Relaxed structures from a DFT study of interstitial F at the Si core of the Lomer edge dislocation in SiC (F-43m)

They can include metastable forms and reference structures, such as a clean host or a free molecule. Learned potentials proposed many of the starting structures, and made any amorphous part.

The defect in the dipole's cell (C280FSi280, charge -3), relaxed in r2SCAN:
561
Lattice="15.3561 -15.482 -1.5404 15.3562 15.482 1.5401 0 0 12.3218" pbc="T T T"
Si 15.325 -13.82 0
C 13.922 -12.654 0
C 16.98 -12.73 0
Si 15.755 -9.399 0
Si 18.836 -9.445 0.001
Si 12.742 -9.322 0
Si 9.73 -9.21 0
C 14.281 -8.269 0
C 17.318 -8.307 0
C 20.432 -8.347 0
C 8.187 -8.199 0
C 11.273 -8.212 0
Si 6.649 -5.161 -0.001
Si 9.728 -5.161 -0.001
Si 12.74 -5.073 0
Si 15.736 -4.988 0
Si 18.824 -4.949 0.001
Si 21.966 -4.884 0
Si 25.117 -4.882 -0.001
C 8.189 -4.181 -0.002
C 5.172 -4.069 -0.002
C 11.201 -4.064 -0.001
C 14.167 -3.908 0
C 17.217 -3.86 0
C 20.341 -3.791 0.001
C 26.747 -3.787 -0.001
C 23.543 -3.692 0
Si 7.05 -1.06 -0.019
Si 9.329 -1.062 -0.032
Si 4.194 -0.675 -0.004
Si 12.184 -0.672 -0.001
Si 1.134 -0.581 0.001
Si 15.245 -0.583 -0.001
Si 18.352 -0.521 0
Si 28.736 -0.516 0
Si 21.547 -0.373 0
Si 25.535 -0.37 0
C 15.072 -14.906 1.54
Si 14.08 -11.566 1.54
Si 17.134 -11.634 1.539
C 18.767 -10.565 1.54
C 15.67 -10.493 1.54
C 12.68 -10.378 1.54
Si 8.188 -7.184 1.54
Si 11.275 -7.188 1.539
Si 14.292 -7.197 1.54
Si 17.33 -7.191 1.541
Si 20.436 -7.197 1.541
Si 23.544 -7.199 1.541
C 6.64 -6.18 1.54
C 9.736 -6.18 1.539
C 12.782 -6.123 1.539
C 15.791 -6.084 1.54
C 18.868 -6.074 1.541
C 21.988 -6.034 1.541
Si 8.186 -3.169 1.539
Si 5.25 -3.022 1.54
Si 11.12 -3.012 1.539
Si 14.038 -2.816 1.54
Si 17.095 -2.753 1.541
Si 20.253 -2.662 1.541
Si 26.831 -2.663 1.539
Si 23.538 -2.533 1.54
C 6.763 -2.066 1.54
C 9.602 -2.049 1.539
C 3.931 -1.76 1.54
C 12.444 -1.758 1.539
C 15.466 -1.671 1.539
C 18.563 -1.613 1.54
C 28.529 -1.61 1.54
C 21.775 -1.482 1.541
C 25.314 -1.479 1.54
F 8.022 0.258 1.539
Si 6.345 1.399 1.54
Si 10.102 1.455 1.539
Si 3.076 1.598 1.541
Si 13.315 1.603 1.538
Si 16.408 1.663 1.539
Si 19.43 1.757 1.54
Si 27.654 1.758 1.54
Si 22.251 2.081 1.541
Si 24.832 2.082 1.54
C 4.81 2.633 1.541
C 8.21 2.592 1.539
C 11.595 2.655 1.538
C 14.759 2.757 1.538
C 17.811 2.829 1.539
C 20.699 3.045 1.54
C 26.388 3.046 1.54
C 23.543 3.319 1.54
Si 6.622 5.955 1.54
Si 9.759 5.958 1.539
Si 12.899 6.041 1.538
Si 15.977 6.082 1.539
Si 18.988 6.159 1.54
Si 22 6.272 1.54
C 8.19 7.12 1.54
C 11.303 7.141 1.539
C 14.415 7.18 1.539
C 17.451 7.214 1.54
C 20.458 7.271 1.54
Si 18.992 10.406 1.539
Si 12.908 10.535 1.539
Si 15.997 10.493 1.54
C 14.516 11.625 1.54
C 17.565 11.574 1.54
Si 15.321 -13.82 3.08
C 13.92 -12.653 3.08
C 16.974 -12.727 3.081
Si 15.755 -9.399 3.08
Si 18.836 -9.445 3.079
Si 12.742 -9.322 3.079
Si 9.729 -9.21 3.08
C 14.281 -8.269 3.08
C 17.318 -8.307 3.08
C 20.431 -8.346 3.084
C 8.187 -8.199 3.08
C 11.273 -8.212 3.079
Si 6.649 -5.161 3.08
Si 9.728 -5.161 3.08
Si 12.739 -5.073 3.079
Si 15.736 -4.988 3.08
Si 18.824 -4.949 3.081
Si 21.966 -4.884 3.081
Si 25.117 -4.882 3.08
C 8.189 -4.181 3.081
C 5.172 -4.069 3.082
C 11.201 -4.064 3.079
C 14.167 -3.908 3.079
C 17.217 -3.86 3.08
C 20.34 -3.791 3.081
C 26.747 -3.787 3.08
C 23.543 -3.692 3.081
Si 7.049 -1.06 3.099
Si 9.329 -1.062 3.11
Si 4.194 -0.675 3.084
Si 12.183 -0.672 3.079
Si 1.134 -0.581 3.08
Si 15.245 -0.582 3.079
Si 18.352 -0.52 3.08
Si 28.736 -0.516 3.08
Si 21.547 -0.373 3.081
Si 25.535 -0.37 3.08
C 5.891 0.356 3.1
C 10.46 0.373 3.082
C 2.804 0.511 3.081
C 13.569 0.516 3.078
C 16.66 0.577 3.079
C 19.756 0.674 3.08
C 27.331 0.675 3.08
C 22.723 1.065 3.081
C 24.363 1.067 3.08
Si 8.196 3.641 3.084
Si 4.922 3.752 3.072
Si 11.465 3.765 3.076
Si 14.602 3.849 3.078
Si 17.65 3.913 3.079
Si 20.604 4.095 3.08
Si 26.48 4.097 3.08
Si 23.542 4.284 3.08
C 6.591 4.808 3.088
C 9.792 4.814 3.089
C 12.97 4.926 3.078
C 16.063 4.992 3.078
C 19.05 5.104 3.08
C 22.011 5.266 3.08
C 25.074 5.266 3.08
Si 11.296 8.287 3.08
Si 14.402 8.291 3.079
Si 17.439 8.283 3.08
Si 20.456 8.293 3.08
C 12.864 9.413 3.08
C 15.941 9.4 3.08
C 18.949 9.358 3.08
C 9.743 9.451 3.08
Si 14.638 12.727 3.08
Si 17.696 12.664 3.08
C 16.269 13.812 3.08
C 15.072 -14.905 4.621
Si 14.08 -11.566 4.62
Si 17.131 -11.634 4.62
C 18.764 -10.562 4.622
C 15.669 -10.492 4.621
C 12.68 -10.378 4.62
Si 8.188 -7.185 4.62
Si 11.276 -7.189 4.619
Si 14.293 -7.198 4.62
Si 17.33 -7.191 4.621
Si 20.436 -7.196 4.622
Si 23.544 -7.2 4.621
C 6.639 -6.182 4.62
C 9.737 -6.182 4.619
C 12.782 -6.124 4.619
C 15.791 -6.084 4.62
C 18.868 -6.073 4.622
C 21.988 -6.034 4.622
Si 8.188 -3.18 4.627
Si 5.243 -3.03 4.627
Si 11.136 -3.028 4.627
Si 14.043 -2.818 4.62
Si 17.097 -2.753 4.621
Si 20.254 -2.662 4.622
Si 26.831 -2.663 4.62
Si 23.538 -2.533 4.621
C 6.757 -2.078 4.638
C 9.621 -2.076 4.64
C 3.926 -1.766 4.623
C 12.449 -1.762 4.619
C 15.468 -1.671 4.62
C 18.564 -1.613 4.621
C 28.528 -1.609 4.62
C 21.775 -1.481 4.621
C 25.314 -1.479 4.62
Si 6.234 1.425 4.614
Si 10.134 1.437 4.614
Si 3.058 1.596 4.618
Si 13.32 1.6 4.617
Si 16.409 1.663 4.619
Si 19.43 1.757 4.62
Si 27.653 1.758 4.62
Si 22.251 2.081 4.621
Si 24.832 2.082 4.62
C 8.192 2.428 4.61
C 4.784 2.654 4.622
C 11.592 2.658 4.618
C 14.758 2.758 4.618
C 17.811 2.829 4.619
C 20.699 3.045 4.621
C 26.387 3.046 4.62
C 23.542 3.319 4.62
Si 6.62 5.955 4.623
Si 9.759 5.958 4.624
Si 12.898 6.041 4.619
Si 15.976 6.082 4.619
Si 18.988 6.159 4.62
Si 22 6.272 4.62
C 8.189 7.119 4.623
C 11.303 7.141 4.623
C 14.415 7.18 4.619
C 17.45 7.214 4.62
C 20.458 7.271 4.62
Si 18.992 10.406 4.621
Si 12.908 10.535 4.62
Si 15.997 10.493 4.62
C 14.516 11.625 4.62
C 17.565 11.574 4.62
Si 15.321 -13.82 6.161
C 13.92 -12.653 6.161
C 16.974 -12.727 6.161
Si 15.755 -9.4 6.161
Si 18.835 -9.443 6.161
Si 12.742 -9.323 6.16
Si 9.73 -9.21 6.16
C 20.434 -8.351 6.161
C 14.282 -8.27 6.16
C 17.318 -8.306 6.161
C 8.187 -8.2 6.16
C 11.273 -8.213 6.159
Si 6.647 -5.168 6.162
Si 9.73 -5.168 6.162
Si 12.744 -5.078 6.163
Si 15.738 -4.989 6.161
Si 18.824 -4.949 6.162
Si 21.966 -4.883 6.161
Si 25.117 -4.881 6.16
C 8.189 -4.192 6.164
C 5.17 -4.075 6.166
C 11.206 -4.073 6.165
C 14.169 -3.91 6.16
C 17.218 -3.86 6.161
C 20.341 -3.79 6.161
C 26.747 -3.787 6.16
C 23.543 -3.691 6.161
Si 7.037 -1.052 6.157
Si 9.34 -1.048 6.159
Si 4.183 -0.682 6.16
Si 12.197 -0.678 6.158
Si 1.131 -0.584 6.16
Si 15.249 -0.584 6.16
Si 18.353 -0.521 6.161
Si 28.735 -0.516 6.16
Si 21.548 -0.373 6.161
Si 25.535 -0.37 6.161
C 5.902 0.371 6.164
C 10.474 0.375 6.159
C 2.804 0.513 6.161
C 13.574 0.516 6.158
C 16.662 0.577 6.16
C 19.757 0.674 6.16
C 27.331 0.675 6.161
C 22.723 1.066 6.161
C 24.363 1.067 6.16
Si 8.189 3.582 6.157
Si 4.914 3.761 6.16
Si 11.464 3.764 6.158
Si 14.601 3.849 6.158
Si 17.649 3.913 6.159
Si 20.604 4.095 6.161
Si 26.48 4.097 6.16
Si 23.541 4.284 6.16
C 6.596 4.788 6.161
C 9.779 4.79 6.16
C 12.967 4.924 6.159
C 16.061 4.992 6.159
C 19.049 5.104 6.16
C 22.011 5.266 6.16
C 25.074 5.266 6.16
Si 11.296 8.287 6.161
Si 14.402 8.291 6.159
Si 17.438 8.282 6.16
Si 20.455 8.292 6.16
C 12.864 9.413 6.161
C 15.941 9.4 6.16
C 18.949 9.357 6.161
C 9.743 9.451 6.161
Si 14.637 12.727 6.16
Si 17.691 12.66 6.161
C 16.268 13.812 6.16
C 15.072 -14.905 7.701
Si 14.08 -11.566 7.701
Si 17.131 -11.633 7.702
C 18.764 -10.562 7.702
C 15.669 -10.492 7.701
C 12.68 -10.378 7.701
Si 8.188 -7.188 7.701
Si 11.278 -7.192 7.701
Si 14.296 -7.201 7.701
Si 17.331 -7.191 7.702
Si 20.436 -7.197 7.701
Si 23.544 -7.2 7.7
C 6.638 -6.187 7.701
C 9.738 -6.187 7.7
C 12.786 -6.129 7.7
C 15.792 -6.085 7.701
C 18.869 -6.074 7.701
C 21.988 -6.034 7.701
Si 8.19 -3.182 7.7
Si 5.251 -3.025 7.701
Si 11.129 -3.022 7.7
Si 14.043 -2.82 7.701
Si 17.097 -2.754 7.702
Si 20.254 -2.662 7.702
Si 26.831 -2.663 7.7
Si 23.538 -2.533 7.701
C 6.773 -2.059 7.701
C 9.605 -2.057 7.7
C 3.931 -1.764 7.701
C 12.447 -1.762 7.7
C 15.468 -1.671 7.7
C 18.564 -1.613 7.701
C 28.529 -1.609 7.701
C 21.775 -1.481 7.701
C 25.314 -1.479 7.701
Si 6.241 1.43 7.701
Si 10.14 1.433 7.7
Si 3.057 1.596 7.701
Si 13.322 1.598 7.699
Si 16.41 1.663 7.7
Si 19.43 1.757 7.701
Si 27.653 1.758 7.701
Si 22.251 2.081 7.701
Si 24.832 2.083 7.701
C 8.188 2.413 7.7
C 4.785 2.654 7.702
C 11.592 2.657 7.699
C 14.758 2.758 7.699
C 17.811 2.829 7.7
C 20.699 3.045 7.701
C 26.387 3.046 7.7
C 23.542 3.319 7.701
Si 6.624 5.947 7.701
Si 9.752 5.948 7.7
Si 12.897 6.039 7.699
Si 15.975 6.081 7.699
Si 18.987 6.158 7.7
Si 21.999 6.271 7.7
C 8.188 7.115 7.701
C 11.299 7.135 7.7
C 14.413 7.179 7.699
C 17.449 7.213 7.7
C 20.457 7.269 7.7
Si 18.99 10.401 7.703
Si 12.908 10.535 7.7
Si 15.996 10.492 7.701
C 14.516 11.625 7.701
C 17.564 11.572 7.701
Si 15.321 -13.82 9.242
C 13.921 -12.653 9.241
C 16.974 -12.727 9.242
Si 15.756 -9.4 9.243
Si 18.836 -9.445 9.244
Si 12.743 -9.323 9.241
Si 9.73 -9.21 9.241
C 14.282 -8.27 9.242
C 17.318 -8.307 9.242
C 20.431 -8.346 9.239
C 8.187 -8.2 9.242
C 11.274 -8.213 9.242
Si 6.647 -5.168 9.239
Si 9.73 -5.168 9.239
Si 12.744 -5.078 9.238
Si 15.738 -4.989 9.241
Si 18.824 -4.949 9.242
Si 21.966 -4.884 9.241
Si 25.117 -4.882 9.24
C 8.189 -4.192 9.237
C 5.171 -4.075 9.236
C 11.207 -4.073 9.235
C 14.169 -3.909 9.241
C 17.218 -3.86 9.241
C 20.341 -3.791 9.242
C 26.747 -3.787 9.24
C 23.543 -3.692 9.241
Si 7.037 -1.052 9.244
Si 9.34 -1.048 9.241
Si 4.183 -0.682 9.242
Si 12.197 -0.678 9.241
Si 1.131 -0.584 9.242
Si 15.249 -0.584 9.241
Si 18.353 -0.521 9.241
Si 28.735 -0.516 9.241
Si 21.548 -0.373 9.242
Si 25.535 -0.37 9.241
C 5.902 0.371 9.238
C 10.474 0.375 9.24
C 2.804 0.513 9.242
C 13.574 0.516 9.239
C 16.662 0.577 9.24
C 19.757 0.674 9.24
C 27.331 0.675 9.241
C 22.723 1.066 9.242
C 24.363 1.068 9.241
Si 8.19 3.582 9.244
Si 4.915 3.761 9.244
Si 11.463 3.764 9.24
Si 14.601 3.849 9.24
Si 17.649 3.913 9.24
Si 20.604 4.095 9.241
Si 26.48 4.097 9.241
Si 23.542 4.284 9.241
C 6.596 4.788 9.241
C 9.779 4.79 9.239
C 12.967 4.924 9.239
C 16.061 4.992 9.239
C 19.049 5.104 9.241
C 22.011 5.266 9.241
C 25.074 5.266 9.241
Si 11.296 8.287 9.238
Si 14.401 8.29 9.24
Si 17.436 8.279 9.241
Si 20.454 8.289 9.241
C 12.864 9.413 9.239
C 15.94 9.398 9.24
C 18.946 9.353 9.241
C 9.743 9.451 9.24
Si 14.637 12.726 9.241
Si 17.692 12.658 9.241
C 16.269 13.812 9.241
C 15.072 -14.906 10.782
Si 14.081 -11.566 10.782
Si 17.134 -11.635 10.784
C 18.767 -10.565 10.783
C 15.67 -10.493 10.783
C 12.681 -10.378 10.782
Si 8.188 -7.185 10.781
Si 11.276 -7.189 10.781
Si 14.293 -7.198 10.782
Si 17.331 -7.191 10.782
Si 20.436 -7.197 10.782
Si 23.544 -7.199 10.78
C 6.639 -6.182 10.782
C 9.737 -6.182 10.781
C 12.782 -6.124 10.781
C 15.791 -6.084 10.782
C 18.868 -6.074 10.782
C 21.989 -6.034 10.781
Si 8.188 -3.18 10.774
Si 5.243 -3.03 10.775
Si 11.136 -3.028 10.773
Si 14.043 -2.818 10.782
Si 17.097 -2.754 10.782
Si 20.254 -2.662 10.783
Si 26.831 -2.663 10.781
Si 23.538 -2.533 10.782
C 6.757 -2.078 10.764
C 9.621 -2.076 10.76
C 3.926 -1.766 10.779
C 12.45 -1.762 10.78
C 15.469 -1.671 10.781
C 18.564 -1.613 10.782
C 28.528 -1.61 10.781
C 21.775 -1.482 10.782
C 25.314 -1.479 10.781
Si 6.234 1.425 10.787
Si 10.134 1.437 10.785
Si 3.058 1.596 10.785
Si 13.32 1.6 10.781
Si 16.409 1.663 10.781
Si 19.43 1.757 10.781
Si 27.653 1.758 10.781
Si 22.251 2.081 10.782
Si 24.832 2.083 10.781
C 8.192 2.428 10.79
C 4.784 2.654 10.781
C 11.592 2.658 10.779
C 14.758 2.758 10.779
C 17.811 2.829 10.78
C 20.699 3.045 10.782
C 26.387 3.046 10.781
C 23.543 3.319 10.781
Si 6.62 5.955 10.779
Si 9.759 5.958 10.776
Si 12.898 6.04 10.779
Si 15.975 6.081 10.78
Si 18.987 6.158 10.782
Si 21.999 6.271 10.782
C 8.189 7.119 10.778
C 11.303 7.141 10.776
C 14.415 7.18 10.78
C 17.449 7.213 10.781
C 20.457 7.269 10.782
Si 18.99 10.402 10.779
Si 12.907 10.535 10.78
Si 15.996 10.492 10.78
C 14.516 11.624 10.781
C 17.564 11.572 10.781
C 5.891 0.356 12.302
C 10.46 0.373 12.317
C 2.804 0.511 12.322
C 13.57 0.516 12.319
C 16.66 0.577 12.321
C 19.756 0.674 12.321
C 27.331 0.675 12.322
C 22.723 1.066 12.322
C 24.363 1.067 12.321
Si 8.196 3.641 12.316
Si 4.922 3.752 12.332
Si 11.465 3.765 12.322
Si 14.602 3.849 12.321
Si 17.65 3.913 12.321
Si 20.604 4.094 12.322
Si 26.48 4.097 12.321
Si 23.542 4.284 12.322
C 6.591 4.808 12.314
C 9.792 4.814 12.31
C 12.97 4.925 12.319
C 16.062 4.992 12.32
C 19.05 5.104 12.322
C 22.011 5.266 12.322
C 25.074 5.266 12.322
Si 11.296 8.287 12.319
Si 14.402 8.291 12.32
Si 17.439 8.282 12.321
Si 20.456 8.292 12.322
C 12.864 9.413 12.32
C 15.941 9.4 12.321
C 18.949 9.357 12.321
C 9.743 9.451 12.32
Si 14.637 12.727 12.321
Si 17.692 12.66 12.321
C 16.268 13.812 12.322
